Calculated properties

revPBE+D3(BJ) run on hcp La in P6_3/mmc, -1.6% biaxial strain in the (0001) plane finished: calculated band gap = 0.00 eV [measured: unstrained La (fcc, Fm-3m): band gap = 0 eV (a metal, no gap)]
HSE06 run on Cd5Se2Te3 in I-4m2 finished: calculated band gap = 1.43 eV [measured: CdSe0.4Te0.6 (alloy): band gap = 1.32 eV (minimum of gap versus composition)]
WC run on hexagonal WP in P6_3mc finished: calculated band gap = 0.00 eV [measured: WP (B31, Pnma): band gap = 0 eV (a metal, no gap)]
rSCAN run on hexagonal SiGe in P6_3/mmc, at 2 GPa finished: calculated band gap = 0.00 eV [measured: Si0.5Ge0.5 (alloy, amorphous): optical gap = 1.45 eV (film, hydrogenated a-Si,Ge:H, about 50 at.% Ge, glow discharge, Tauc plot)]
HSE06@PBE run on LiI in Fm-3m finished: calculated band gap = 5.28 eV [measured: band gap = 6.0 eV]
PBEsol run on TaWC2 in R-3m, -4.5% biaxial strain in the (10-10) plane, other dimensions held finished: calculated band gap = 0.00 eV
MS2 run on zinc-blende CuCl, +1.5% biaxial strain in the (110) plane finished: calculated band gap = 0.60 eV [measured: unstrained CuCl (zincblende, F-43m): band gap = 3.4 eV]
B3LYP run on rock-salt MgS in Fm-3m, +2% biaxial strain in the (001) plane finished: calculated band gap = 4.01 eV
HSE06@PBE run on rhombohedral BiNbLi2O6 in R-3 finished: calculated band gap = 2.94 eV
WC run on monoclinic NbTaLiKO6 in C2, on the lattice of LiAgTaNbO6 finished: calculated band gap = 3.74 eV
PBE run on Sn3Ge3N8 in P-6, +2% uniaxial strain along [1-100] finished: calculated band gap = 0.83 eV
PBEsol run on monoclinic Ga3InSb4 in Pm, -3% uniaxial strain along [001] finished: calculated band gap = 0.00 eV [measured: unstrained Ga0.75In0.25Sb (alloy, F-43m): band gap = 0.5 eV (polycrystal, 300 K, electrical and optical)]
PBEsol run on tetragonal Pd2NiFe9 in P4/mmm finished: calculated band gap = 0.00 eV
PBEsol run on SrAl2Ge2 in P-3m1 finished: calculated band gap = 0.00 eV
vdW-DF run on rhombohedral Al3InO6 in R3 finished: calculated band gap = 3.29 eV
r2SCAN run on trigonal Sn2Si4CGe5 in P3m1 finished: calculated band gap = 0.00 eV
PBE0 run on Ag2S in Fm-3m, at 4 GPa (remark: doubtful: the k-mesh, or the interpolation on it, may be too coarse) finished: calculated band gap = 0.46 eV [measured: Ag2S (α, acanthite, P21/c) at ambient pressure: band gap = 0.9 eV (300 K, direct)]
WC run on monoclinic NiPdAu2Si4 in Pm finished: calculated band gap = 0.00 eV
LDA run on In3P2As in P3m1, +1.5% biaxial strain in the (0001) plane, other dimensions held (remark: doubtful: the gap is so narrow that the bands may be crossed or inverted) finished: calculated band gap = 0.05 eV
PW91 run on aragonite CaCO3 finished: calculated band gap = 4.19 eV
SCAN run on tetragonal Co3Cu in P4/mmm finished: calculated band gap = 0.00 eV
HSE06@PBE run on tetragonal Cs4RbF3Br2 in P4/mmm finished: calculated band gap = 5.17 eV
HSE06@PBE run on orthorhombic Al3InP2As2 in I2_12_12_1 finished: calculated band gap = 1.96 eV
AM05+SOC run on AuGa2 in Fm-3m finished: calculated band gap = 0.00 eV [measured: band gap = 0 eV (CaF2 type, a metal, no gap)]